We ran r²SCAN molecular dynamics on the Ga PKA in GaP (gallium phosphide) in F-43m, cubic (4-fold coordinated by P, 144 atoms in the cell, 0 K, knock-on direction ≈3° from [110] and 38° from an outward bond vector, Ga atom 3.9 Å ahead and 0.2 Å off that line) and found that its maximum PKA displacement at a recoil energy of 6.91 eV is 2.02 Å, its maximum PKA displacement at a recoil energy of 8.29 eV is 2.26 Å, its maximum PKA displacement at a recoil energy of 9.95 eV is 2.53 Å, its maximum PKA displacement at a recoil energy of 11.9 eV is 2.90 Å, its maximum PKA displacement at a recoil energy of 13.1 eV is 3.20 Å and its maximum PKA displacement at a recoil energy of 14.3 eV is 4.82 Å.
When the S PKA in WS2 (tungsten disulfide) (2H, 3-fold W-coordinated PKA, 150 atoms, T = 0 K, r2SCAN+rVV10 lattice constants, PKA direction [-1 0.24 0.76 0.03] at 38° to a bond, impact parameter 0.9 Å on the S atom 3.0 Å ahead) is calculated with r²SCAN molecular dynamics, the maximum PKA displacement at a recoil energy of 6.91 eV is 1.10 Å, the maximum PKA displacement at a recoil energy of 9.95 eV is 1.93 Å, the maximum PKA displacement at a recoil energy of 11.9 eV is 2.47 Å, the maximum PKA displacement at a recoil energy of 14.3 eV is 3.13 Å, the maximum PKA displacement at a recoil energy of 17.2 eV is 3.59 Å and the maximum PKA displacement at a recoil energy of 18.8 eV is 3.81 Å.